Simulation summary

Crystal	Space group	Functional	Energy of mixing ΔE_mix (reference states: Cu2HgSiO4 and Cu2CdSiO4, both in space group Pmn21) [meV per atom]
Cu4CdHgSi2O8	Pm	SG4	-0.958